With GGA-PBE, we obtain for Cl substituting for Se (next to 2 Hf and 1 Ti) in a sheet of HfTiSe4 (6.25% Cl) an E_vac − EF of 5.1 eV.
Calculations on the (001) surface of MnP-type PdGe [Pnma] (6.2 Å film) with r²SCAN yield an E_vac − EF of 4.4 eV.